Computed values

Within r2SCAN, beta-MoGe2 (I4/mmm) (spin-orbit: if heavy) is found to have a phonon-limited resistivity at 300 K along the most conductive direction (r2SCAN, with any spin-orbit correction) of 19.92 μΩ-cm, a r2SCAN electrical resistivity anisotropy ratio (max/min, including any SOC correction) of 1.66, an electrical resistivity due to phonon scattering at 77 K in the Ziman approximation, using r2SCAN with any correction for spin-orbit interaction of 2.87 μΩ-cm, a r2SCAN phonon-limited temperature coefficient of resistivity α at 300 K with any correction for spin-orbit coupling of 0.384 % per K, an electron Drude lifetime τ_D at T = 300 K from r2SCAN, with spin–orbit correction if any of 38.6 fs and an unscreened plasma frequency (r2SCAN, spin-orbit corrected where applicable) of 2.16 eV.
RuP4 (P4_12_12) (start: r²SCAN, carriers: holes) was studied in G0W0@r²SCAN, where its minimum directional hole effective mass (G₀W₀) equals 0.56 m0, its maximum directional hole effective mass (G₀W₀) equals 1.38 m0, its assured m*_DOS,h (G₀W₀) equals 1.19 m0, its hole complexity factor (G0W0) equals 3.4 and its assured G₀W₀ valence-band complexity factor equals 1.2.
Within Boltzmann equation in r²SCAN+U, LaTiB2O6 (P2_1/m) (temperature: 300) (remark: without scattering by spins) is found to have a Tr(κ_ph)/3 at 300 K from the phonon Boltzmann equation at the r2SCAN+U level of 3.52 W/(m K), a lattice thermal conductivity along the least conductive direction at 300 K (BTE, r2SCAN+U) of 3.33 W/(m K) and a κ_lat anisotropy ratio (max/min) at 300 K from BTE calculations using r2SCAN with a Hubbard U correction of 1.14.
Within r2SCAN, the (010) monoclinic NaSbS2 surface is found to have a surface energy σ of 0.2 J/m².